* low-density amorphous InGaZnO4 (5.53 g/cm³), In atom (with a share of the trapped electrons; neighbours O at 2.16, 2.16, 2.20 and 2.25 Å; nearest metal Ga at 2.65 Å; 1.69 Å from the defect) at an O vacancy (charge 0; the missing O was bonded to 3 In and 1 Ga; nearest metals In at 1.7 Å, Ga at 1.8 Å, In at 2.4 Å, In at 2.6 Å and Zn at 3.3 Å): r2SCAN (remark: not checked against measurements; a learned potential made the glass; with the core hole its sign may differ) initial-state In 1s core-level binding energy shift relative to the In average in the defect-free film 0.04 eV, initial-state ΔBE(In 1s) vs. the same atom without the defect 0.29 eV